Calculated properties

potassium cobalt palladium oxide K2Co2PdO6 in C2/m; r²SCAN+U; electron effective mass at 3° from the a axis: 2.3 m_e; b-axis electron effective mass: 2.8 m_e; electron effective mass at 3° from c*: 5.6 m_e
aluminum chromium sulfide Al2CrS4 in I-4; r²SCAN; effective mass of electrons in the (001) plane: 6.6 m_e; effective electron mass in the c direction: 2.8 m_e
AgRuH2Cl8 in P-1; r²SCAN+rVV10; electron mass 4° off the [110] direction: 1.8 m_e; electron mass 6° off the [1−10] direction: 6.3 m_e; electron effective mass at 2° from c*: 22 m_e
C6H4Cl2 in P21/c; r²SCAN+rVV10; b-axis electron effective mass: 1.4 m_e; electron effective mass at 4° from the a axis: 2.9 m_e; electron effective mass at 4° from c*: 13 m_e
Rb3Na2AuSb2 in R-3m; r²SCAN+rVV10; effective mass of electrons in the (001) plane: 0.29 m_e; effective electron mass in the c direction: 0.15 m_e
K2Th(AsO4)2 in P21/c; r²SCAN; b-axis electron effective mass: 0.53 m_e; electron m* at 9° relative to the c axis: 0.56 m_e; effective mass of conduction electrons along a direction inclined 9° to the reciprocal lattice vector a*: 0.63 m_e
zinc tungsten nitride Zn3WN4 in I-42m; r²SCAN; effective mass of electrons in the (001) plane: 0.51 m_e; effective electron mass in the c direction: 6.4 m_e
Ca2Mg(BO3)2 in C2/m; r²SCAN; electron effective mass at 9° from c*: 0.79 m_e; b-axis electron effective mass: 1.1 m_e; electron effective mass at 9° from the a axis: 1.2 m_e
mercury manganese selenide HgMnSe2 in P3m1; r²SCAN+rVV10; effective mass of electrons in the (001) plane: 0.45 m_e; effective electron mass in the c direction: 6.3 m_e
Ba3CuSb2O9 in C2/m; r²SCAN; b-axis electron effective mass: 0.32 m_e; electron mass 13° off the [10−1] direction: 0.34 m_e; electron effective mass at 22° from c*: 0.44 m_e
rubidium thallium lead fluoride RbTlPbF6 in P312; r²SCAN; effective mass of electrons in the (001) plane: 14 m_e; effective electron mass in the c direction: 4.1 m_e
C24H38N2O4 in P-1; r²SCAN+rVV10; me* at 12° from the (010) plane normal: 21 m_e; electron mass 15° off the [101] direction: 38 m_e
calcium copper tin sulfide CaCu2SnS4 in I-42m; r²SCAN; effective mass of electrons in the (001) plane: 0.30 m_e; effective electron mass in the c direction: 0.22 m_e
C14H8Br2 in P21; r²SCAN+rVV10; b-axis electron effective mass: 2.7 m_e; a-axis electron effective mass: 7.9 m_e
sodium strontium neptunium telluride NaSr2NpTe4 in P2/m; r²SCAN+rVV10; b-axis electron effective mass: 0.25 m_e; effective electron mass m*e (∥ [101]): 0.35 m_e; effective electron mass m*e (∥ [10−1]): 3.7 m_e
BaCeAgSe3 in Cmcm; r²SCAN+rVV10; a-axis electron effective mass: 0.93 m_e; b-axis electron effective mass: 1.2 m_e; effective electron mass in the c direction: 2.1 m_e
Cs2TlMo3F12 in C2/m; r²SCAN+U; b-axis electron effective mass: 0.69 m_e; electron effective mass at 26° from c*: 1.8 m_e; electron mass 7° off the [10−1] direction: 3.2 m_e
cesium rubidium beryllium iodide CsRbBeI4 in P21/m; r²SCAN+rVV10; effective electron mass m*e (∥ [10−1]): 0.33 m_e; b-axis electron effective mass: 0.39 m_e; electron mass 24° off the [101] direction: 0.41 m_e
C15H12N4O4S in P-1; r²SCAN+rVV10; electron mass 10° off the [011] direction: 24 m_e
indium chromium titanium fluoride In2CrTiF8 in P-1; r²SCAN+U+rVV10; effective electron mass m*e (∥ [101]): 1.7 m_e; electron mass 7° off the [10−1] direction: 7.2 m_e; me* at 5° from the (010) plane normal: 30 m_e
Ba2AlGeP in P21/m; r²SCAN+rVV10; b-axis electron effective mass: 0.34 m_e; electron mass 13° off the [101] direction: 0.38 m_e; effective electron mass m*e (∥ [10−1]): 1.9 m_e
La4FeOS6 in Cm; r²SCAN; electron mass 16° off the [10−1] direction: 5.2 m_e; b-axis electron effective mass: 7.7 m_e; electron mass 28° off the [101] direction: 42 m_e
sodium barium titanium oxide Na2BaTiO4 in I-42m; r²SCAN; effective mass of electrons in the (001) plane: 0.64 m_e; effective electron mass in the c direction: 0.87 m_e
FrNO2 in P3121; r²SCAN; effective mass of electrons in the (001) plane: 5.6 m_e; effective electron mass in the c direction: 9.2 m_e
GeRuSe in Pmn21; r²SCAN; b-axis electron effective mass: 0.54 m_e; a-axis electron effective mass: 0.72 m_e; effective electron mass in the c direction: 2.7 m_e
RbNaNi2Cl8 in R-3; r²SCAN+U+rVV10; effective mass of electrons in the (001) plane: 9.2 m_e
calcium indium fluoride CaIn2F8 in C2/m; r²SCAN; electron m* at 16° relative to the c axis: 0.57 m_e; electron effective mass perpendicular to that direction: 0.63 m_e
RaTa2O6 in Pbam; r²SCAN; effective electron mass in the c direction: 0.73 m_e; b-axis electron effective mass: 1.9 m_e; a-axis electron effective mass: 2.5 m_e
barium copper niobium oxide Ba3CuNb2O9 in C2/m; r²SCAN; b-axis electron effective mass: 2.2 m_e; electron mass 21° off the [10−1] direction: 3.0 m_e; electron mass 2° off the [101] direction: 18 m_e
magnesium vanadium oxide MgVO3 in Cmcm; r²SCAN+U; effective electron mass in the c direction: 1.7 m_e; a-axis electron effective mass: 32 m_e; b-axis electron effective mass: 39 m_e
C8H17B10NO in P21; r²SCAN+rVV10; b-axis electron effective mass: 4.4 m_e; a-axis electron effective mass: 12 m_e
bismuth gallium aluminum sulfide BiGaAl2S6 in C2/c; r²SCAN+rVV10; effective electron mass in the c direction: 0.51 m_e; b-axis electron effective mass: 0.60 m_e; electron effective mass m* parallel to the reciprocal axis a*: 3.9 m_e